r2SCAN meta-GGA gives Mg on Si's site next to interstitial Na in α-quartz SiO2 (space group P3221) (remark: the host may rearrange around Mg_Si–Na_i(+1); the host may rearrange around Mg_Si(0)) a pair binding energy (positive = bound) for Mg_Si⁰ + Naᵢ¹⁺ ⇌ (Mg_Si-Naᵢ)¹⁺ of 0.86 eV.
r2SCAN meta-GGA gives In on Ge's site next to interstitial Li in diamond-cubic Ge (space group Fd-3m) a pair binding energy (positive = bound) for In_Ge¹⁻ + Liᵢ¹⁺ ⇌ (In_Ge-Liᵢ)⁰ of 0.36 eV.
r2SCAN meta-GGA predicts that an In₃Ru(111) slab (space group P4₂/mnm) (outermost layer 2 In, subsurface Ru and, on the other side, outermost layer In, subsurface 2 In) has a γ_avg of 1.07 J m⁻² and a mean surface stress (fxx + fyy)/2 (tension positive) of 1.4 N/m.
HSE06 hybrid DFT predicts that a nickel substitutional on indium in Al₇InN₈ (space group Cm) has a luminescence band width at 300 K for capture of an electron by the defect with charge 0 of 0.57 eV.
r²SCAN+rVV10 with HSE06 band edges gives a bromine substitutional on sulfur in platinum disulfide (PtS₂) (space group R3̄m) (in the growth that favours it most) a formation energy in the +1 charge state with the Fermi level at the valence band maximum of 0.68 eV, a formation energy in the 0 charge state with the Fermi level at the valence band maximum of 1.84 eV, a formation energy in the -1 charge state with the Fermi level at the valence band maximum of 3.52 eV, a formation energy in the -2 charge state with the Fermi level at the valence band maximum of 5.55 eV and a formation energy in the -3 charge state with the Fermi level at the valence band maximum of 7.90 eV.
r²SCAN+rVV10 with HSE06 band edges gives a vacancy on the strontium sublattice in rock-salt strontium selenide (space group Fm3̄m) a luminescence band width at 300 K for capture of an electron by the defect with charge -1 of 0.36 eV.
r²SCAN+rVV10 with HSE06 band edges gives S on Se's site in WMoSe2S2 (space group P-6m2) (in the growth that favours it most) a formation energy in the 0 charge state with the Fermi level at the valence band maximum of -0.08 eV.
r2SCAN meta-GGA gives an Ag₂Ge₂Nd(101) slab (space group I4/mmm) (outermost layer Nd, subsurface Ag) a work function Φ of 2.36 eV.
r2SCAN meta-GGA predicts that the (130) surface of Ca3C3Cl2 (space group Cmcm) (ending in Cl over Ca) has an occupied surface-state level above the bulk VBM of 0.18 eV and a tensile surface stress τ averaged over in-plane directions of 0.8 N/m.
r²SCAN with HSE06 band edges predicts that an aluminum substitutional on germanium in GeO₈Si₃ (space group P3₂21) (remark: further charges may be stable) has a 0–0 transition energy for electron capture starting from charge state 0 of 4.50 eV, a reorganization energy for electron capture by the q = 0 defect of 1.37 eV, an average phonon energy ⟨ħω⟩ for electron trapping at a defect of charge 0 of 89 meV, a lower-bound estimate of the Huang–Rhys parameter S for electron trapping in charge state 0 of 15.4, a classical ΔEb for nonradiative electron capture at charge 0 of 1.79 eV and an Eem (radiative e⁻ capture, initial charge 0) of 3.13 eV.
r2SCAN meta-GGA predicts that a random alloy of In0.875Mo0.125N (space group P63mc) has a mixing enthalpy ΔH_mix of 77.7 meV/atom, an enthalpic interaction parameter of 1.420 eV per shared site, a total spin moment per atom of 0.14 Bohr magnetons per atom, a calculated density of 6.77 g cm⁻³ and a unit-cell volume increase over the Vegard value of 2.6 %.
r²SCAN+rVV10 gives a La₆P₄Sn(001) slab (space group Cmcm) (outermost layer half a layer of LaSn, subsurface La) a Δz of surface La (positive away from the slab center) of -0.06 Å and a Δz of surface Sn (positive away from the slab center) of -0.52 Å.
r²SCAN with HSE06 band edges gives a carbon substitutional on nitrogen in AlNO₂Zn₂ (space group Cmc2₁) (remark: further charges may be stable) a (0/1+) level relative to the valence band maximum of 1.15 eV, a (0/1+) level's depth below the conduction band minimum of 2.17 eV, a (1−/0) level relative to the valence band maximum of 2.19 eV and a (1−/0) level's depth below the conduction band minimum of 1.12 eV.
r²SCAN+rVV10 gives a Nb₂PS₁₀(010) slab (space group P2₁2₁2) (outermost layer S, subsurface 4 S) a work function Φ of 5.82 eV.
r²SCAN+U predicts that the (110) surface plane of nickel orthotitanate (Ni₂TiO₄) (space group Fd3̄m) (outermost layer half a layer of NiO₂, subsurface NiTiO₂, from the bulk band edges) has a valence band maximum below the vacuum level of 5.88 eV.
r²SCAN+rVV10 gives a BeCdTe₂(110) slab (space group I4̄2d) (outermost layer Te, subsurface CdBe) a Δz of surface Te (positive away from the slab center) of 0.18 Å.
HSE06 hybrid DFT predicts that Ta migration by the interstitial mechanism in YF3 (space group Pnma) (orthorhombic, charge +5) (remark: The lowest form's or the saddle's largest moves, in the smaller cell and then in HSE06, add up to over 0.8 Å, so HSE06's value is less sure) has a migration barrier height along [0 1 0] of 1.58 eV.
r²SCAN+rVV10 predicts that ClCrTe (space group P3m1) has a theoretical single-layer band gap of 0.73 eV, a theoretical smallest vertical gap between same-spin bands of the free-standing layer of 1.93 eV and a theoretical SOC-included band gap Eg of the monolayer of 0.49 eV.
r²SCAN+rVV10 with HSE06 band edges gives Se on Zn's site in CdZnSe2 (space group P-4m2) (remark: further charges may be stable) a luminescence band width at 300 K for capture of an electron by the defect with charge +1 of 0.39 eV.
PBE0 predicts that a complex of a vacancy on the calcium sublattice and a sodium substitutional on calcium in calcium fluoride (CaF₂) (space group Fm3̄m) has a pair binding energy (positive = bound) for Na_Ca¹⁻ + V_Ca¹⁻ ⇌ (Na_Ca-V_Ca)²⁻ of -0.12 eV.
r²SCAN+rVV10 gives Pd2TiTe3 (space group P21/m) an energy cost of exfoliation per unit area (ΔE_exf) of 26.9 meV Å⁻², an exfoliation energy E_exf of 98 meV/atom, a Fermi-level DOS of the isolated layer of 0.87 per eV per atom, a work function W of the 2D sheet of 5.12 eV and a layer height h from lowest to highest nucleus of 4.00 Å.
r²SCAN+rVV10 predicts that the (510) surface plane of iridium pentafluoride (IrF₅) (space group C2/c) (outermost layer F, subsurface half a layer of F, half a layer of F, F, 2 Ir and 4 F) has a Δz of surface F (positive away from the slab center) of 0.01 Å.
r²SCAN+rVV10 predicts that AuF₆Pd₂ (space group C2/m) has a ΔEf of -1.19 eV per atom.
r²SCAN+rVV10 with HSE06 band edges gives a hafnium substitutional on scandium in scandium iodide (ScI₃) (space group R3̄) (remark: further charges may be stable) an unpaired electron number in the q = +1 state of 0.00 and an unpaired electron number in the q = 0 state of 1.